Computed values

Task: estimate the PBE result for ordered Sn0.2Ge0.8 (space group R3m, no. 160).
Answer: a 4.213 Å, lattice parameter c 51.43 Å, volumetric mass density 5.159 g/cm³, average distance from each atom to its closest neighbor 2.532 Å, distance from germanium to the closest atom in its first coordination shell 2.491 Å and longest Ge–neighbour distance in the first coordination sphere 2.689 Å